Within rev-vdW-DF2, a two-dimensional crystal of monoclinic CdSn₅O₆ [Pm] (1-layer-thick film) is found to have a calculated minimum vertical band gap of 1.461 eV.
Within hybrid DFT (HSE06), a (101)-oriented tetragonal Li₄SSe surface [P4/mmm] (6.7 Å slab) is found to have a calculated minimum vertical band gap of 4.097 eV.
Within DFT (LDA), the (001) surface of ScWN3 [P21/m] (15.0 Å film) is found to have a calculated minimum vertical band gap of 1.787 eV.
Within HSEsol, a (100)-oriented orthorhombic PbBrI surface [Pnma] (8.7 Å slab) is found to have a calculated minimum vertical band gap of 3.350 eV.
Within DFT (LDA), Mg2Cd3S4Te [R3m] is found to have a calculated minimum vertical band gap of 0.215 eV.
a (010)-oriented monoclinic CdHgZnSe₃ surface [Cm] (10.5 Å slab) was studied in hybrid DFT (HSE06), where its calculated minimum vertical band gap equals 1.821 eV.
The (110) surface of SiN2 [Pa-3] (4.7 Å film) was studied in DFT (LDA), where its calculated minimum vertical band gap equals 0.411 eV.
A two-dimensional crystal of monoclinic SnWMoS₆ [Cm] (2 ML) was studied in HSE06+D3, where its calculated minimum vertical band gap equals 1.082 eV.
Within TM, a (010)-oriented monoclinic SrH₂PbO₂Br₂ surface [Cm] (4.0 Å slab) is found to have a calculated minimum vertical band gap of 3.478 eV.
Within hybrid DFT (HSE06), the (100) surface of BaPdO3 [C2/m] (9.7 Å film) is found to have a calculated minimum vertical band gap of 3.615 eV.
Within hybrid DFT (HSE06), orthorhombic Ba₂MgBi₂ [Ibam] is found to have a calculated minimum vertical band gap of 1.100 eV.
The (001) surface of RbLiBr2 [P4/nmm] (9.6 Å film) was studied in HISS, where its calculated minimum vertical band gap equals 5.909 eV.